First-principles data

Ga3Al2P4Sb [R3m] / HSE06 / theoretical minimum direct band gap: 0.792 eV / median optical transition energy: 5.153 eV
Ta3Ni4 [I4/mmm] / OFR2 / theoretical band gap: 0.00 eV
Co5CuTi6 [Cmmm], biaxially strained by -1% in the (100) plane / r2SCAN / electronic DOS in a window of about ±0.4 eV centered on the Fermi energy: 0.694 states/eV per atom / spin polarization around the Fermi energy: 44.90 % / maximum site-projected spin moment: 1.411 Bohr magnetons
Sb4S2TeSeCl4 [Cm] / r²SCAN+D3(BJ) / conduction-band effective mass: 0.50 mₑ
Zn6CTeCl6 [P4/mmm] / PBEsol / E_form: -0.38 eV/atom
ScTi2As [Cmcm], with the lattice vectors of ScZr2As / r2SCAN / bulk elastic modulus: 53 GPa
Fe3CoMnNi [P4mm], biaxially strained by +0.8% in the (001) plane / optB86b-vdW / electronic DOS in a window of about ±0.2 eV centered on the Fermi energy: 1.388 states/eV per atom / spin polarization around the Fermi energy: -23.60 % / maximum site-projected spin moment: 2.685 Bohr magnetons
Ni7Pd9 [I4/mmm] / MS0 (remark: doubtful: the run may have ended in a false, metastable or unconverged electronic or spin state) / electronic DOS in a window of about ±0.4 eV centered on the Fermi energy: 0.949 states/eV per atom / spin polarization around the Fermi energy: -11.17 % / maximum site-projected spin moment: 1.144 Bohr magnetons